When polar orthorhombic (Pca21) HfO2 with Ti on 6.25% of the cation sites ((111) film at +1% biaxial strain, one quasi-random Hf30Ti2O64 cell, uniform polarization reversal with the polar and spacer layers swapping roles) is calculated with DFT (LDA) (remark: the same calculation in r2SCAN+rVV10 missed its lab check; real films switch at far lower fields), the intrinsic coercive field from the maximum slope of the switching path, forward is 15.2 MV/cm and the intrinsic coercive field from the maximum slope of the switching path, backward is 15.2 MV/cm.

We ran r2SCAN+rVV10 on polar orthorhombic (Pca21) HfO2 with Sc on 12.5% of the cation sites and Nb on 12.5% of the cation sites (zero stress, one Hf24Sc4Nb4O64 special quasirandom structure (SQS)) (remark: not checked against measurements) and found that its bulk modulus K (VRH) is 212 GPa and its Hill-averaged shear modulus is 115 GPa.